Relaxed structures from a DFT study of an O vacancy in amorphous In-Ga oxide (In:Ga = 1:1)

They can include metastable forms and reference structures, such as a clean host or a free molecule. Learned potentials proposed many of the starting structures, and made any amorphous part.

A periodic cell (Ga36In36O107, charge +2), relaxed in r2SCAN:
179
Lattice="13.2129 0 0 0 13.2129 0 0 0 13.2129" pbc="T T T"
In 5.652 5.787 0.015
In 8.104 8.299 0.142
O 5.761 0.194 0.247
O 12.68 3.417 0.216
Ga 13.161 5.175 0.216
O 2.652 7.925 0.169
O 2.017 11.01 0.16
O 8.686 12.161 0.352
In 4.693 2.091 0.514
O 2.755 0.919 0.623
O 6.319 3.608 0.642
Ga 12.844 0.352 0.666
O 10.008 7.585 0.766
O 11.169 1.067 0.894
Ga 2.844 6.281 0.952
In 10.111 5.492 1.06
In 0.151 10.109 1.083
In 3.307 9.636 1.171
O 6.805 7.113 1.27
O 1.231 5.624 1.505
Ga 2.412 12.497 1.52
O 3.554 3.509 1.654
O 0.385 12.201 1.747
Ga 6.787 0.2 1.761
O 8.322 1.345 1.765
O 8.739 9.593 1.837
O 4.465 6.03 1.884
Ga 8.88 11.387 2.016
O 0.231 1.483 2.089
In 11.879 2.899 2.122
O 8.472 4.969 2.222
O 3.839 11.502 2.165
Ga 10.223 8.613 2.329
In 7.404 3.199 2.42
O 11.72 9.651 2.439
In 2.1 2.336 2.47
O 11.52 4.93 2.482
O 1.481 9.35 2.487
O 5.652 1.452 2.588
Ga 5.566 7.416 2.61
O 4.583 8.898 2.602
O 7.343 12.082 2.898
O 10.245 12.209 2.965
Ga 4.226 4.39 3.179
O 2.456 0.355 3.305
Ga 1.109 5.336 3.333
O 0.632 3.574 3.544
O 9.954 7.295 3.541
In 9.358 0.771 3.683
O 5.996 4.224 3.682
In 0.336 0.247 3.781
O 10.925 2.136 3.793
In 8.199 6.198 3.836
In 4.736 10.626 3.798
O 2.881 5.479 3.893
In 4.437 0.898 4.213
O 3.46 2.791 4.241
O 0.107 6.591 4.156
O 6.339 7.021 4.238
In 0.712 8.63 4.249
In 11.279 10.764 4.219
O 8.373 2.673 4.304
In 11.354 6.021 4.48
O 6.465 9.775 4.567
O 9.36 10.32 4.784
O 12.872 11.915 4.856
O 9.447 5.053 5.127
In 7.497 11.525 5.083
O 5.278 12.42 5.109
Ga 10.179 3.209 5.187
O 2.442 7.696 5.237
O 12.021 8.938 5.161
O 0.235 1.438 5.499
Ga 0.316 3.268 5.467
In 6.76 3.41 5.462
O 11.885 4.19 5.548
O 8.633 13.167 5.489
O 3.872 10.312 5.634
Ga 6.479 8.316 5.656
Ga 2.775 5.949 5.787
O 5.156 2.094 6.031
O 1.838 4.196 6.032
O 8.283 7.801 5.985
O 1.155 9.957 5.964
Ga 3.551 3.209 6.105
O 4.405 4.943 6.274
Ga 2.738 9.113 6.337
Ga 9.086 9.443 6.347
Ga 0.817 11.687 6.354
O 10.37 1.87 6.547
O 11.208 6.706 6.72
Ga 4.243 11.825 6.706
O 2.446 12.602 6.66
O 7.189 4.965 6.844
O 7.568 2.135 6.944
Ga 11.934 8.434 6.938
O 7.656 10.425 6.947
In 9.077 6.191 7.081
O 5.459 7.713 7.099
Ga 8.934 0.692 7.211
In 12.229 1.177 7.31
Ga 5.615 5.864 7.388
O 10.497 9.539 7.538
Ga 5.967 1.252 7.622
O 13.161 3.114 7.63
O 2.389 6.129 7.613
O 13.017 12.466 7.639
In 11.85 4.775 7.744
O 2.972 2.506 7.76
O 4.538 0.13 7.878
O 9.867 4.458 7.899
Ga 2.772 0.668 8.065
O 2.929 8.691 8.076
O 4.936 10.742 8.072
O 13.211 8.525 8.214
O 10.204 12.785 8.193
O 7.257 13.112 8.181
In 8.134 3.477 8.437
In 1.717 4.189 8.353
Ga 1.483 7.436 8.505
Ga 4.674 9.003 8.653
Ga 10.397 11.026 8.72
In 6.871 11.101 8.79
O 0.164 5.661 8.872
O 8.329 6.848 8.946
O 9.021 1.682 9.083
O 6.157 2.315 9.248
O 5.841 5.41 9.153
O 1.863 0.378 9.595
O 12.175 1.068 9.575
O 8.807 10.507 9.611
O 6.343 9.086 9.671
In 0.088 12.441 9.756
Ga 10.396 0.774 9.894
O 3.078 4.697 9.94
O 11.745 10.947 9.925
In 4.913 3.73 10.154
In 8.512 8.469 10.195
In 7.443 0.771 10.252
Ga 7.339 5.845 10.284
O 1.155 10.761 10.337
O 8.439 4.247 10.353
O 1.369 7.603 10.353
In 12.974 9.221 10.372
O 3.883 9.151 10.468
O 11.717 4.375 10.55
Ga 12.794 5.969 10.631
O 11.733 7.497 10.656
O 6.689 12.11 10.873
O 1.363 2.793 11.059
O 9.423 12.976 11.098
Ga 10.074 3.943 11.179
O 10.516 2.121 11.428
In 12.607 2.432 11.449
In 3.107 7.291 11.39
In 2.862 10.825 11.371
O 3.796 12.69 11.382
O 6.27 4.686 11.547
Ga 5.576 9.122 11.476
In 2.392 1.018 11.599
Ga 2.402 4.198 11.605
O 7.941 6.967 11.623
In 8.737 11.102 11.74
O 3.924 2.672 11.8
O 0.913 5.415 11.857
O 5.146 7.384 11.949
O 9.748 9.14 11.853
O 0.233 0.472 12.149
O 7.696 1.797 12.052
O 7.197 9.714 12.188
Ga 5.363 12.149 12.196
Ga 7.532 3.573 12.366
Ga 11.198 7.98 12.434
O 3.454 5.399 12.622
O 12.594 9.202 12.625
O 4.686 10.434 12.622
O 9.252 4.175 12.849
O 11.703 6.136 12.939
In 9.423 0.918 13.013

A periodic cell (Ga36In36O107, charge +2), relaxed in HSE06:
179
Lattice="13.2129 0 0 0 13.2129 0 0 0 13.2129" pbc="T T T"
In 8.108 8.302 0.123
O 12.671 3.423 0.242
Ga 13.17 5.172 0.207
O 2.666 7.92 0.201
O 2.021 10.989 0.186
O 5.764 0.206 0.252
O 8.726 12.143 0.342
In 4.682 2.09 0.517
O 2.753 0.912 0.64
Ga 12.841 0.358 0.686
O 6.312 3.579 0.659
O 9.991 7.577 0.761
O 11.166 1.072 0.898
Ga 2.855 6.256 0.941
In 10.11 5.487 1.054
In 0.135 10.114 1.096
O 6.785 7.126 1.212
In 3.279 9.624 1.222
O 1.244 5.611 1.496
Ga 2.409 12.492 1.53
O 3.545 3.495 1.664
O 0.389 12.2 1.743
Ga 6.769 0.206 1.779
O 8.307 1.338 1.785
O 8.731 9.59 1.825
O 4.479 6.018 1.857
Ga 8.87 11.383 2.011
O 0.225 1.476 2.117
In 11.883 2.897 2.135
O 8.457 4.971 2.205
O 3.806 11.478 2.2
Ga 10.209 8.611 2.319
In 7.397 3.202 2.432
O 11.688 9.669 2.425
In 2.099 2.324 2.474
O 11.476 4.907 2.496
O 1.447 9.337 2.496
O 5.632 1.441 2.599
Ga 5.578 7.407 2.574
O 4.603 8.895 2.607
O 7.321 12.06 2.882
O 10.216 12.21 2.978
Ga 4.229 4.373 3.179
O 2.456 0.361 3.316
Ga 1.131 5.337 3.326
O 0.648 3.58 3.534
O 9.966 7.293 3.535
In 9.355 0.78 3.678
O 5.988 4.201 3.698
In 0.358 0.243 3.795
O 10.906 2.142 3.787
In 8.233 6.179 3.825
In 4.758 10.621 3.804
O 2.899 5.479 3.889
O 0.106 6.587 4.127
In 4.439 0.905 4.223
O 3.461 2.781 4.25
O 6.391 7.024 4.185
In 11.281 10.766 4.206
O 8.368 2.688 4.308
In 0.716 8.618 4.265
In 11.362 6.012 4.457
O 6.463 9.784 4.619
O 9.373 10.322 4.783
O 12.887 11.899 4.835
O 9.459 5.059 5.128
In 7.521 11.524 5.077
O 5.266 12.425 5.095
Ga 10.18 3.208 5.182
O 2.438 7.69 5.24
O 12.04 8.954 5.16
O 0.212 1.445 5.487
Ga 0.321 3.269 5.451
In 6.768 3.405 5.474
O 11.89 4.193 5.528
O 8.617 13.188 5.473
Ga 6.488 8.275 5.632
O 3.856 10.325 5.616
Ga 2.778 5.945 5.791
O 5.167 2.106 6.04
O 1.837 4.202 6.014
O 8.29 7.815 6.004
O 1.161 9.946 5.981
Ga 3.554 3.21 6.104
O 4.393 4.945 6.302
Ga 2.752 9.11 6.327
Ga 9.087 9.457 6.348
Ga 0.815 11.678 6.346
O 10.369 1.874 6.553
O 11.215 6.713 6.699
Ga 4.241 11.833 6.686
O 2.439 12.588 6.667
O 7.201 4.959 6.845
Ga 11.937 8.439 6.932
O 7.572 2.14 6.961
O 7.721 10.505 6.96
In 9.083 6.203 7.082
O 5.476 7.686 7.07
Ga 8.93 0.681 7.208
In 12.231 1.198 7.31
Ga 5.63 5.854 7.4
O 10.503 9.54 7.527
Ga 5.965 1.262 7.639
O 13.153 3.128 7.608
O 2.337 6.127 7.602
O 13.019 12.488 7.615
O 2.926 2.486 7.718
In 11.865 4.8 7.691
O 4.53 0.14 7.854
O 9.893 4.487 7.895
O 4.959 10.755 8.041
Ga 2.764 0.661 8.062
O 2.957 8.672 8.06
O 13.206 8.512 8.22
O 10.185 12.771 8.196
O 7.254 13.129 8.193
In 1.709 4.187 8.325
In 8.19 3.469 8.42
Ga 1.489 7.449 8.509
Ga 4.66 9.052 8.676
Ga 10.386 11.014 8.717
In 6.88 11.121 8.784
O 0.142 5.632 8.884
O 8.339 6.86 8.944
O 9.029 1.675 9.093
O 5.852 5.395 9.163
O 6.149 2.298 9.267
O 1.862 0.376 9.598
O 12.174 1.047 9.568
O 8.803 10.496 9.618
O 6.322 9.115 9.667
In 0.095 12.43 9.717
Ga 10.4 0.753 9.891
O 3.08 4.612 9.899
O 11.76 10.936 9.89
In 4.932 3.719 10.173
In 8.474 8.474 10.201
In 7.451 0.782 10.256
O 8.453 4.246 10.321
Ga 7.361 5.829 10.268
O 1.395 7.623 10.347
In 12.978 9.223 10.38
O 1.143 10.772 10.375
O 3.866 9.206 10.477
O 11.712 4.357 10.621
Ga 12.771 5.94 10.632
O 11.765 7.495 10.682
O 6.679 12.135 10.866
O 1.35 2.786 11.124
O 9.429 12.962 11.097
Ga 10.057 3.91 11.185
O 10.523 2.1 11.434
In 3.095 7.354 11.418
In 2.849 10.85 11.409
O 3.774 12.703 11.41
In 12.599 2.425 11.486
Ga 5.567 9.157 11.479
In 2.38 1.026 11.61
Ga 2.4 4.206 11.578
O 6.291 4.672 11.562
O 7.905 6.975 11.605
In 8.752 11.094 11.737
O 3.929 2.671 11.81
O 0.908 5.415 11.846
O 9.744 9.124 11.844
O 5.122 7.417 11.926
O 7.732 1.797 12.052
O 0.231 0.489 12.179
O 7.21 9.713 12.165
Ga 5.36 12.171 12.192
Ga 7.524 3.556 12.411
Ga 11.206 7.982 12.443
O 3.451 5.419 12.584
O 12.583 9.221 12.638
O 4.696 10.46 12.625
O 9.239 4.185 12.842
In 9.432 0.894 13.014
O 11.716 6.155 12.986
In 5.645 5.82 13.18

A periodic cell (Ga36In36O107, charge +2), relaxed in r2SCAN:
179
Lattice="13.2129 0 0 0 13.2129 0 0 0 13.2129" pbc="T T T"
In 5.644 5.77 0.015
O 12.784 3.278 0.06
In 8.136 8.286 0.136
O 2.042 10.996 0.14
O 2.686 7.932 0.157
O 5.772 0.19 0.253
Ga 13.024 5.105 0.306
O 8.708 12.148 0.342
In 4.685 2.077 0.509
Ga 12.89 0.345 0.602
O 2.755 0.913 0.601
O 6.327 3.594 0.634
O 10.09 7.568 0.721
O 11.185 1.003 0.849
In 10.087 5.483 0.915
Ga 2.828 6.276 0.927
In 0.192 10.093 1.059
In 3.347 9.635 1.154
O 6.871 7.056 1.284
O 1.236 5.61 1.472
Ga 2.422 12.492 1.502
O 3.559 3.501 1.641
O 0.403 12.192 1.704
Ga 6.795 0.182 1.771
O 8.337 1.323 1.77
O 8.818 9.579 1.811
O 11.798 4.928 1.934
O 4.467 6.037 1.867
In 11.861 2.842 1.971
Ga 8.905 11.384 2.011
O 0.233 1.463 2.058
O 8.593 4.884 2.209
O 3.843 11.498 2.165
Ga 10.3 8.588 2.288
In 7.411 3.178 2.41
In 2.087 2.346 2.456
O 1.516 9.348 2.479
O 11.787 9.629 2.462
O 5.667 1.439 2.595
Ga 5.596 7.399 2.592
O 4.646 8.901 2.571
O 7.337 12.03 2.874
O 10.252 12.219 2.982
Ga 4.212 4.393 3.167
O 2.45 0.357 3.29
Ga 1.075 5.323 3.285
O 0.61 3.567 3.52
O 10.023 7.246 3.471
O 5.995 4.231 3.647
In 9.397 0.814 3.698
O 10.901 2.261 3.708
In 0.335 0.242 3.757
In 8.246 6.179 3.752
In 4.727 10.606 3.804
O 2.853 5.472 3.873
O 0.073 6.593 4.084
In 4.423 0.888 4.202
O 3.456 2.789 4.223
O 6.403 7.009 4.208
In 0.714 8.62 4.222
In 11.285 10.743 4.216
O 8.375 2.718 4.31
O 6.453 9.769 4.602
In 11.372 6.269 4.762
O 9.373 10.302 4.77
O 12.878 11.896 4.829
O 9.475 5.137 5.116
In 7.504 11.522 5.06
O 5.269 12.403 5.092
Ga 10.201 3.294 5.174
O 2.407 7.681 5.239
O 11.99 8.808 5.176
Ga 0.271 3.299 5.441
In 6.727 3.406 5.437
O 0.189 1.458 5.46
O 11.88 4.275 5.549
O 8.625 13.177 5.461
Ga 6.511 8.281 5.641
O 3.808 10.305 5.618
Ga 2.736 5.925 5.772
O 5.129 2.084 6.017
O 1.816 4.174 6.018
O 8.317 7.824 6.005
O 1.107 9.934 5.966
Ga 3.52 3.204 6.09
O 4.386 4.936 6.25
Ga 0.816 11.68 6.338
Ga 2.698 9.091 6.354
Ga 9.107 9.469 6.36
O 10.374 1.861 6.462
O 2.439 12.602 6.625
Ga 4.235 11.806 6.684
O 7.163 4.955 6.823
O 7.539 2.122 6.917
O 11.192 6.738 6.886
O 7.705 10.483 6.945
Ga 11.961 8.47 7.01
In 9.035 6.18 7.093
O 5.481 7.695 7.083
Ga 8.929 0.714 7.179
In 12.216 1.173 7.273
Ga 5.587 5.847 7.377
O 10.534 9.597 7.528
Ga 5.947 1.243 7.606
O 13.128 3.117 7.632
O 2.353 6.091 7.599
O 13.016 12.467 7.617
O 2.964 2.505 7.757
O 9.819 4.398 7.798
O 4.528 0.111 7.857
In 11.807 4.734 7.933
Ga 2.767 0.664 8.036
O 4.953 10.72 8.035
O 2.95 8.637 8.075
O 0.062 8.551 8.226
O 10.202 12.802 8.17
O 7.247 13.116 8.178
In 8.068 3.476 8.411
In 1.693 4.163 8.385
Ga 1.474 7.372 8.551
Ga 4.688 8.99 8.635
Ga 10.405 11.054 8.732
In 6.876 11.099 8.779
O 0.178 5.674 8.959
O 8.321 6.832 8.955
O 9.017 1.697 9.05
O 5.839 5.394 9.141
O 6.131 2.314 9.233
O 12.169 1.065 9.534
O 1.878 0.357 9.568
O 8.817 10.504 9.603
O 6.366 9.081 9.657
In 0.099 12.445 9.742
Ga 10.386 0.77 9.86
O 3.079 4.754 9.945
O 11.761 10.967 9.928
In 7.439 0.765 10.222
In 4.881 3.732 10.156
In 8.519 8.462 10.188
O 8.407 4.229 10.319
O 11.634 4.351 10.348
Ga 7.328 5.838 10.29
O 1.185 10.775 10.313
O 1.41 7.634 10.384
In 13.024 9.232 10.362
O 3.918 9.158 10.457
O 11.723 7.563 10.554
Ga 12.694 5.953 10.734
O 1.389 2.813 10.869
O 6.696 12.098 10.868
Ga 10.048 3.885 11.11
O 9.412 12.97 11.063
In 12.642 2.405 11.329
O 10.532 2.093 11.395
In 3.149 7.289 11.381
In 2.885 10.829 11.355
O 3.814 12.696 11.369
O 6.26 4.68 11.542
Ga 5.595 9.126 11.467
In 2.413 1.04 11.551
Ga 2.326 4.242 11.581
O 7.985 6.942 11.627
In 8.726 11.102 11.727
O 3.914 2.663 11.796
O 9.74 9.146 11.845
O 0.848 5.381 11.916
O 5.187 7.381 11.945
O 7.691 1.772 12.029
O 0.278 0.455 12.079
O 7.207 9.698 12.197
Ga 5.372 12.155 12.193
Ga 7.509 3.543 12.341
Ga 11.198 7.989 12.344
O 3.453 5.398 12.602
O 11.656 6.062 12.628
O 12.609 9.18 12.613
O 4.703 10.438 12.616
O 9.244 4.109 12.791
In 9.425 0.9 12.985

A periodic cell (Ga36In36O107, charge +2), relaxed in HSE06:
179
Lattice="13.2129 0 0 0 13.2129 0 0 0 13.2129" pbc="T T T"
O 12.76 3.278 0.068
In 8.14 8.294 0.121
O 2.694 7.923 0.194
O 2.044 10.973 0.171
O 5.781 0.196 0.26
Ga 13.013 5.099 0.305
O 8.747 12.133 0.332
In 4.685 2.073 0.509
Ga 12.889 0.343 0.618
O 2.758 0.901 0.622
O 6.328 3.568 0.648
O 10.073 7.561 0.723
O 11.184 1.006 0.846
In 10.085 5.479 0.905
Ga 2.833 6.244 0.914
In 0.176 10.096 1.075
O 6.846 7.076 1.222
In 3.32 9.62 1.205
O 1.236 5.598 1.463
Ga 2.42 12.483 1.518
O 3.552 3.485 1.645
O 0.406 12.189 1.705
Ga 6.786 0.19 1.788
O 8.327 1.323 1.785
O 4.479 6.021 1.834
O 8.813 9.576 1.805
O 11.778 4.91 1.923
In 11.862 2.833 1.972
Ga 8.905 11.381 2.006
O 0.227 1.455 2.08
O 8.577 4.901 2.192
O 3.81 11.47 2.206
Ga 10.29 8.585 2.285
In 7.41 3.187 2.419
In 2.089 2.331 2.454
O 1.479 9.332 2.49
O 11.756 9.65 2.451
O 5.652 1.429 2.605
Ga 5.604 7.387 2.559
O 4.654 8.89 2.585
O 7.334 12.021 2.862
O 10.232 12.222 2.995
Ga 4.214 4.373 3.163
O 2.449 0.362 3.302
Ga 1.091 5.325 3.278
O 0.63 3.57 3.507
O 10.048 7.246 3.48
In 9.393 0.821 3.691
O 10.882 2.268 3.696
O 5.987 4.208 3.66
In 0.355 0.244 3.774
In 8.288 6.171 3.753
In 4.744 10.595 3.816
O 2.869 5.471 3.862
O 0.079 6.586 4.079
In 4.427 0.892 4.207
O 3.459 2.778 4.225
O 6.455 7.016 4.155
In 0.724 8.608 4.244
In 11.29 10.749 4.206
O 8.374 2.732 4.31
O 6.456 9.776 4.639
In 11.387 6.263 4.769
O 9.39 10.303 4.773
O 12.891 11.889 4.817
In 7.531 11.518 5.049
O 9.488 5.14 5.12
O 5.256 12.407 5.08
Ga 10.211 3.291 5.173
O 2.417 7.68 5.237
O 12.014 8.825 5.18
Ga 0.275 3.308 5.415
In 6.737 3.4 5.444
O 8.615 13.191 5.446
O 0.171 1.472 5.452
O 11.884 4.272 5.534
Ga 6.518 8.248 5.618
O 3.806 10.311 5.613
Ga 2.743 5.924 5.766
O 5.143 2.096 6.021
O 1.816 4.179 5.997
O 8.323 7.831 6.018
O 1.123 9.929 5.978
Ga 3.526 3.202 6.082
O 4.372 4.936 6.274
Ga 0.817 11.673 6.335
Ga 2.717 9.086 6.351
Ga 9.107 9.475 6.359
O 10.38 1.861 6.47
O 2.435 12.59 6.637
Ga 4.235 11.816 6.67
O 7.171 4.942 6.828
O 7.546 2.119 6.925
O 11.198 6.741 6.874
O 5.496 7.667 7.049
Ga 11.961 8.473 7.01
O 7.753 10.541 6.95
In 9.038 6.187 7.096
Ga 8.93 0.703 7.174
In 12.227 1.196 7.273
Ga 5.598 5.838 7.385
O 10.534 9.596 7.521
Ga 5.949 1.25 7.616
O 13.121 3.134 7.631
O 2.306 6.096 7.578
O 13.024 12.493 7.599
O 2.921 2.484 7.709
O 4.524 0.122 7.837
O 9.832 4.415 7.79
In 11.81 4.739 7.945
Ga 2.763 0.657 8.036
O 4.97 10.737 8.017
O 2.971 8.618 8.067
O 0.057 8.548 8.232
O 10.186 12.79 8.174
O 7.246 13.127 8.189
In 1.691 4.171 8.335
In 8.101 3.464 8.397
Ga 1.466 7.373 8.555
Ga 4.665 9.042 8.667
Ga 10.395 11.043 8.731
In 6.884 11.115 8.768
O 0.17 5.666 8.97
O 8.327 6.845 8.952
O 9.024 1.69 9.056
O 5.84 5.38 9.15
O 6.133 2.307 9.24
O 12.17 1.049 9.535
O 1.882 0.358 9.575
O 8.809 10.492 9.608
O 6.34 9.109 9.658
In 0.109 12.44 9.713
Ga 10.388 0.753 9.854
O 3.072 4.66 9.897
O 11.774 10.963 9.897
In 7.445 0.773 10.223
In 4.895 3.716 10.177
In 8.476 8.467 10.193
O 8.415 4.231 10.287
Ga 7.34 5.824 10.271
O 11.617 4.353 10.356
O 1.428 7.65 10.38
In 13.026 9.24 10.367
O 1.173 10.788 10.354
O 3.898 9.215 10.473
O 11.748 7.572 10.573
Ga 12.67 5.942 10.737
O 6.693 12.12 10.866
O 1.381 2.792 10.958
Ga 10.035 3.865 11.103
O 9.422 12.958 11.063
O 10.538 2.083 11.393
In 12.636 2.379 11.358
In 3.129 7.359 11.415
In 2.869 10.855 11.397
O 3.801 12.702 11.396
Ga 2.301 4.268 11.545
Ga 5.582 9.159 11.477
In 2.416 1.045 11.568
O 6.275 4.668 11.555
O 7.937 6.956 11.608
In 8.729 11.099 11.721
O 3.95 2.632 11.797
O 9.728 9.131 11.838
O 0.828 5.386 11.908
O 5.154 7.412 11.926
O 7.727 1.773 12.024
O 0.278 0.455 12.106
O 7.215 9.701 12.18
Ga 5.374 12.169 12.195
Ga 11.2 7.996 12.349
Ga 7.504 3.531 12.377
O 3.439 5.413 12.557
O 11.651 6.073 12.643
O 12.596 9.198 12.629
O 4.711 10.458 12.63
O 9.233 4.131 12.773
In 9.435 0.878 12.98
In 5.639 5.805 13.181

A periodic cell (Ga36In36O107, charge +2), relaxed in r2SCAN:
179
Lattice="13.2129 0 0 0 13.2129 0 0 0 13.2129" pbc="T T T"
In 5.664 5.752 0.043
O 2.033 10.957 0.133
O 2.709 7.891 0.19
In 8.143 8.28 0.155
O 5.805 0.192 0.292
Ga 13.038 5.087 0.297
O 8.695 12.151 0.363
Ga 12.966 0.307 0.534
O 2.793 0.87 0.596
In 4.674 2.049 0.558
O 11.243 0.936 0.737
O 6.34 3.573 0.688
O 10.106 7.567 0.713
In 10.114 5.488 0.912
Ga 2.842 6.237 0.958
In 0.203 10.109 1.062
In 3.325 9.634 1.168
O 6.903 7.041 1.339
O 1.251 5.543 1.485
Ga 2.388 12.537 1.64
O 3.576 3.48 1.693
O 0.395 12.195 1.69
Ga 6.824 0.184 1.821
In 11.829 2.776 1.848
O 8.844 9.582 1.806
O 8.387 1.323 1.854
O 0.31 1.509 1.913
O 11.802 4.852 1.912
O 4.492 6.013 1.895
Ga 8.906 11.387 2.035
O 8.625 4.858 2.204
O 3.807 11.484 2.204
Ga 10.327 8.596 2.276
In 2.103 2.335 2.548
In 7.458 3.157 2.457
O 1.509 9.314 2.475
O 11.827 9.602 2.507
Ga 5.584 7.404 2.612
O 4.635 8.899 2.58
O 5.713 1.439 2.667
O 7.315 11.986 2.879
O 10.243 12.198 3.013
Ga 4.236 4.39 3.207
O 2.448 0.388 3.33
Ga 1.081 5.298 3.309
O 10.026 7.24 3.431
O 11.291 1.788 3.6
O 0.629 3.546 3.58
In 13.052 0.523 3.735
O 6.05 4.22 3.674
In 8.224 6.214 3.686
In 9.485 0.833 3.818
In 4.699 10.595 3.832
O 2.865 5.492 3.895
O 0.039 6.57 4.052
In 4.391 0.866 4.228
O 6.385 7.005 4.23
In 0.672 8.602 4.201
In 11.289 10.735 4.24
O 3.493 2.822 4.267
O 8.591 2.801 4.406
O 6.432 9.757 4.623
In 11.346 6.303 4.785
O 9.377 10.298 4.8
O 12.825 12.003 4.768
O 9.405 5.29 5.15
In 7.486 11.512 5.054
O 5.271 12.389 5.117
O 11.958 8.73 5.215
O 2.313 7.686 5.304
O 0.276 1.497 5.548
Ga 0.241 3.339 5.489
In 6.75 3.389 5.452
O 11.806 4.262 5.495
O 8.582 13.173 5.484
Ga 10.066 3.458 5.628
Ga 6.482 8.275 5.666
O 3.811 10.28 5.659
Ga 2.732 5.944 5.806
O 1.065 10.019 5.873
O 5.142 2.086 6.045
Ga 3.522 3.221 6.115
O 1.798 4.221 6.059
O 8.28 7.866 6.058
Ga 0.827 11.792 6.212
O 4.395 4.941 6.255
O 10.404 1.749 6.438
Ga 2.605 9.142 6.369
Ga 9.092 9.492 6.397
O 2.473 12.628 6.601
Ga 4.244 11.797 6.705
O 7.559 2.102 6.913
O 7.143 4.924 6.88
O 11.174 6.698 6.973
O 7.709 10.533 6.968
In 8.989 6.194 7.094
O 5.466 7.684 7.12
Ga 11.949 8.442 7.058
Ga 8.93 0.662 7.21
In 12.259 1.193 7.296
Ga 5.56 5.837 7.422
O 9.815 4.229 7.516
Ga 5.953 1.233 7.614
O 10.525 9.573 7.565
O 13.049 12.482 7.579
O 13.088 3.188 7.651
O 2.449 6.109 7.661
O 2.958 2.519 7.765
O 4.538 0.107 7.883
Ga 2.779 0.671 8.022
In 11.778 4.788 8.039
O 2.916 8.695 8.085
O 4.954 10.72 8.068
O 0.091 8.556 8.222
O 10.195 12.769 8.204
O 7.249 13.116 8.21
In 8.034 3.456 8.424
In 1.709 4.189 8.405
Ga 1.508 7.384 8.574
Ga 4.673 8.984 8.64
Ga 10.412 11.03 8.767
In 6.873 11.095 8.808
O 9.027 1.69 9.048
O 0.223 5.706 8.976
O 8.379 6.807 8.977
O 6.152 2.319 9.245
O 5.849 5.403 9.188
O 12.183 1.049 9.518
O 1.899 0.368 9.556
O 8.816 10.498 9.627
O 6.375 9.067 9.671
In 0.144 12.425 9.697
Ga 10.395 0.751 9.852
O 11.792 10.969 9.93
O 3.109 4.75 9.975
In 7.452 0.756 10.241
In 4.908 3.729 10.199
O 8.482 4.272 10.247
In 8.52 8.46 10.201
O 11.592 4.439 10.272
Ga 7.358 5.826 10.314
O 1.23 10.765 10.282
O 1.42 7.632 10.415
In 13.054 9.244 10.375
O 3.928 9.122 10.474
O 11.742 7.583 10.55
Ga 12.739 5.992 10.752
O 1.417 2.804 10.865
O 6.716 12.096 10.907
Ga 10.068 3.884 11.112
O 9.428 12.96 11.071
In 12.672 2.351 11.283
O 10.556 2.1 11.355
In 3.161 7.263 11.414
In 2.898 10.816 11.379
O 3.852 12.678 11.356
Ga 5.599 9.109 11.482
In 2.453 1.015 11.554
Ga 2.352 4.219 11.601
O 6.325 4.652 11.575
O 8.005 6.939 11.642
In 8.716 11.098 11.75
O 3.938 2.652 11.822
O 0.882 5.375 11.925
O 9.744 9.151 11.851
O 0.329 0.423 12.011
O 7.732 1.767 12.047
O 5.209 7.361 11.979
O 7.21 9.682 12.215
Ga 5.383 12.151 12.235
Ga 11.208 8.004 12.338
Ga 7.525 3.517 12.428
O 3.482 5.365 12.632
O 11.691 6.08 12.627
O 12.61 9.195 12.618
O 4.716 10.427 12.632
O 9.262 4.115 12.783
In 9.447 0.866 12.979
O 12.693 3.299 13.163
